DFT results

NaY2AgSe4 (P2/m, monoclinic) by r²SCAN => lattice parameter a 7.146 Å, cell parameter along the b axis 4.132 Å, c 7.149 Å
Ag5InSn (P4/mmm) by r²SCAN => lattice parameter a 4.185 Å, c 8.058 Å